DFT results

- InP (indium(III) phosphide), F_P, defect charge +2, F in a relaxed off-site position, scattering by free carriers excluded, 1e20 defects per cm³: HSE06 (partly with r²SCAN force constants) + T-matrix and Boltzmann transport (remark: the same calculation in r2SCAN missed its lab check on dopants that give free carriers; the defect's scattering is probably a little low; rough, as a distortion around the defect is nearly unstable) lattice thermal conductivity suppression (1 − κ_L/κ_L,0) at 300 K 78 %, additional thermal resistivity at 300 K 51 m K/kW
- C at the asymmetric 35.4° grain boundary (1 -4 1)/(-11 -4 5) (Σ27) in bcc Mo, lowest arrangement found, 3.17 solute atoms per nm²: r²SCAN (remark: the solute changed the boundary's structure) min. C-Mo interatomic distance, d_min 2.09 Å, mean net atomic charge of the C solutes from Bader analysis -1.54 e, average volume of the Voronoi polyhedra around the C solute atoms 10.2 Å3
- N(CH3)2(ads) layer on hex-MoSi2(10-11) (Si-term.), A = 1.07 nm²: rev-vdW-DF2 (remark: not checked against measurements; the surface itself rearranges; at best metastable in rev-vdW-DF2; may be far too high, as forms that rebuild the surface were set aside) adlayer energy of formation normalized per adsorbate, 7.5 adsorbates per nm², reference gases CH4, NH3 and H2 2.45 eV
- amorphous InGaZnO4 (cooled at 270 K/ps), Ga atom (bonded to 4 O; 3.19 Å from the defect) at an O vacancy (charge 0; the missing O was bonded to 2 In and 1 Zn; nearest metals Zn at 1.7 Å, In at 1.8 Å, In at 2.3 Å, Ga at 3.2 Å and Ga at 3.2 Å): HSE06 on r²SCAN geometries (remark: such values missed their lab check; a learned potential made the glass) ⁷¹Ga QCC (C_Q) -15.3 MHz
- dried a-SiO2 slab with a free OH coverage of 1.4 nm⁻² and strained Si exposed at the surface, C atom (in C2F3O2; bonded to 3 F and C) of reacted CF3COOH (split into C2F3O2 (on Si) and H (on O)), adsorbate coverage of 0.69 per nm²: r²SCAN on r²SCAN+rVV10 geometries (remark: one small patch, and a learned potential made the glass; the surface is metastable, as it has a lower form; other products may be lower) C Bader charge (ground state) 1.92 e, Bader atomic charge q(C) in the core-hole final state, hole charge counted 0.95 e, adsorbate Bader electron gain in the core-hole state (overstates charge transfer) 0.07
- anti-aligned ZrSe2 bilayer in the AbC AcB registry, biaxially strained by -4%, stacking written from the bottom layer up, anion sites capitalized: r²SCAN+rVV10 (remark: not checked against measurements) E_v(Γ) vs. top-surface vacuum level -5.476 eV, projected weight of the highest-energy valence band state on layer 1 from the bottom 85 %, projected weight of the highest-energy valence band state on layer 2 from the bottom 15 %, CBM energy at the M point referenced to the top-surface vacuum level -5.306 eV, fraction of the CBM state localized on layer 1 from the bottom 2 %, fraction of the CBM state localized on layer 2 from the bottom 98 %
- gas-phase dissociative ionization e⁻ + BEt3 → BEt2 + C2H5⁺ + 2 e⁻: B2GP-PLYP-D3(BJ)//ωB97X-D3(BJ) (remark: not checked against measurements) 0 K thermochemical limit for the reaction 12.24 eV
- one H trapped in an O vacancy in amorphous In2O3, Fermi level at E_c, μ referenced to ½E[O2] and ½E[H2]: HISS (remark: a learned potential made the glass; not checked against measurements; only 7 of 21 sites gave a value; some of its traps are shallow in r2SCAN, and may ionise in a larger cell) root-mean-square deviation of the formation energy from its site average, charge -1 0.56 eV
- monoclinic gallium(III) oxide, N_O, charge +2, spin 1/2, on the O site with 3 Ga at a mean 1.91 Å, about C1 symmetry, nucleus: O with 1 N at 1.35 Å and 1 Ga at 1.96 Å, 1.35 Å from the atom with the most spin: r²SCAN on HSE06 geometries ¹⁷O quadrupolar coupling constant C_Q -11.2 MHz, Voronoi spin population of the atom 0.238 electrons
- (0001) surface of β-Si3N4 with NH2 and NH coverages of 6.0 and 6.0 nm⁻², I atom (in H2ISi; bonded to Si) of the adsorbed product of the step N-H* + SiH2I2 → N-SiH2I* + HI, adsorbate coverage of 0.67 per nm²: PBEsol ΔSCF on r²SCAN+rVV10 geometries (remark: not checked against measurements; the product may have lower forms) I 3d5/2 binding energy shift relative to I bonded to Si in gas-phase SiH2I2 -2.18 eV
- clean Ru(0001), C atom (in CH3; bonded to 3 H, and to 3 Ru of the surface) of reacted Hf(MeCp)2Me(OMe) (split into C13H17HfO (on Ru) and CH3 (on Ru)), adsorbate coverage of 0.63 per nm²: r²SCAN ΔSCF on r²SCAN+rVV10 geometries (remark: not checked against measurements; other products may be lower) core-level C 1s binding-energy shift (relative to C bonded to 3 H and Hf in gaseous Hf(MeCp)2Me(OMe), after adding the adsorbate-free surface's work function) 1.13 eV, initial-state part of the C 1s shift (relative to C bonded to 3 H and Hf in gaseous Hf(MeCp)2Me(OMe), after adding the adsorbate-free surface's work function) 3.81 eV, final-state (screening) part of the C 1s shift (relative to C bonded to 3 H and Hf in gaseous Hf(MeCp)2Me(OMe), after adding the adsorbate-free surface's work function) -2.68 eV
- Al2SiO5 on GaN(0001), O atom (bonded to 3 Al at 1.78 to 1.81 Å; 5.2 Å into the amorphous Al2SiO5 from the interface at the N face (000-1) of GaN) in a stack: HSE06 ΔSCF (remark: atoms' shifts narrowly missed their lab check; one small model of the interface) O 1s BE shift (reference: mean peak position inside the amorphous Al2SiO5 film) -0.09 eV
- Hf2Si2O5N2 glass, reaction Si-O + H2O → Si-OH + H-O of one molecule with one Si-O bond, at the transition state for a representative 1.59 Å Si–O bond, attacked Si coordinated by 4 O, leaving O by 1 Si and 1 Hf at 129° to the bond: r²SCAN+rVV10 (remark: a learned potential made the glass; the attacked bond doesn't fully break) imaginary frequency (rest of the glass fixed) 849 1/cm, Si–O distance for the scissile bond (attacked to departing atom) 1.72 Å, separation between the Si under attack and the incoming molecule's O 1.87 Å, d(O_molecule–H_transferred) 1.27 Å, leaving O–transferred H separation 1.15 Å
- reaction Ir(MeCp)(chd)* + O* → Ir(MeCp)* + cyclo[CH(O)CHCH2CH2CHCH]* on Ir(211), chd: 1,3-cyclohexadiene: harmonic transition-state theory on RPBE//rev-vdW-DF2 (remark: a much lower path may exist; only an estimate, as no saddle converged) log10 of the forward rate constant in s⁻¹ at 200 °C, per site at unit coverages -17.3, log10 of the forward rate constant in s⁻¹ at 300 °C, per site at unit coverages -11.9, log10 of the forward rate constant in s⁻¹ at 400 °C, per site at unit coverages -8.2, base-10 logarithm of the per-site reverse rate constant in s⁻¹ at 300 °C and unit coverages -14.3
- amorphous indium-gallium oxide (1:2 In:Ga), O atom (neighbours Ga at 1.94 Å (which has 5 O), In at 2.20 Å (5 O), In at 2.23 Å (6 O); H at 1.81 Å; 1.81 Å from the defect) with the most spin in its sphere at an O vacancy holding two H (charge +1; as two H on metals; the missing O was bonded to 1 In and 2 Ga; nearest metals Ga at 1.8 Å, In at 2.4 Å, In at 3.1 Å, Ga at 3.3 Å and Ga at 3.4 Å): r²SCAN (remark: a learned potential made the glass; this form is never the stable one in HSE06) atomic s spin population ρ_s in the PAW sphere 0.014 electrons, l = 1 projected spin population in the atom's PAW augmentation sphere 0.340 electrons
- oxygen vacancy with incorporated fluorine near the interface between amorphous Al2O3 and the amorphous InGaZnO4 beneath it, at a depth of 2.0 Å in amorphous Al2O3 from interface 1: HSE06 (remark: one site in one model) total spin moment in charge state +1 0.00 μB, d_min of the F atom (bond to Al, q = +1) 1.733 Å, partial charge of the fluorine atom from intrinsic atomic orbitals, charge state +1 -0.52 e